At the a search for surface states (r²SCAN) level, orthorhombic GaSiHS (#62) (face: (1 0 0)) shows a theoretical total extent of surface states into the band gap of 0.00 eV, a theoretical band gap narrowing due to occupied surface states of 0.00 eV and a theoretical intrusion of empty surface bands into the bulk gap of 0.00 eV.
According to r²SCAN, against HSE06's band edges, H in an interstitial position (H$_{i}$) in monoclinic MgTi$_{3}$V$_{2}$Si$_{2}$O$_{16}$ (#12) has a donor ionization energy of 0.90 eV, a depth of the deepest CTL from the closest band edge of 0.90 eV and a formation energy of interstitial H⁺ with the Fermi level at the valence band maximum (H$_{2}$ gas reference) of -2.33 eV.
According to the study of adsorption in HSE06+D4 (starting from r²SCAN's structures), a (0001)-oriented rhombohedral NaNb$_{4}$C$_{2}$N$_{3}$ surface (#166) has a H adsorption energy (HSE06+D4) of -0.69 eV, a Cl adsorption energy (HSE06+D4) of -2.00 eV and an E$_{ads}$(H) − E$_{ads}$(Cl) (HSE06+D4) of 1.31 eV.
At the r²SCAN+rVV10 level, monoclinic Sn$_{4}$Se$_{3}$S$_{5}$ (#8) shows an elastic shear modulus of 29 GPa and a Young's modulus E of 71 GPa.
According to the study of adsorption in HSE06+D4 (starting from r²SCAN+rVV10's structures), a (011)-oriented monoclinic K$_{2}$VSbSe$_{2}$S$_{3}$ surface (#11) has a H adsorption energy (HSE06+D4) of -0.22 eV.
At the r2SCAN level, Ta4Ag3Al4C2 (R3m) shows a density of 9.86 g/cm³, an energy above the lowest-energy combination of other phases of 42 meV per atom, a cohesive energy (E$_{coh}$) of 5.76 eV atom⁻¹ and a DOS at E$_{F}$ of 0.21 per eV per atom.
At the r2SCAN level, orthorhombic Na$_{3}$O(OH) (#62) shows a net magnetic moment μ of 0.00 Bohr magnetons per atom.
At the G₀W₀@r²SCAN level, tetragonal Ge$_{9}$Se$_{16}$F$_{4}$ (#82) shows a theoretical G0W0 band gap of 2.96 eV.
According to r2SCAN, the (11-20) surface of Ba8Zn9Al2Si35 (R3) has a surface formation energy of 0.84 J/m^2.
At the r2SCAN level, hexagonal CsCu$_{3}$Sc$_{12}$Ge$_{3}$Te$_{12}$ (#189) shows a density of 4.92 g/cm³, an energy above the lowest-energy combination of other phases of 23 meV per atom, a cohesive energy (E$_{coh}$) of 4.42 eV atom⁻¹ and a DOS at E$_{F}$ of 0.36 per eV per atom.
At the r2SCAN level, rhombohedral ZnScAlO$_{4}$ (#160) shows an elastic shear modulus of 75 GPa and a Young's modulus E of 198 GPa.
According to r2SCAN, a (001)-oriented orthorhombic SmCoGe$_{2}$ surface (#63) has a r2SCAN E$_{ads}$(CH$_{4}$, molecular) of -0.21 eV.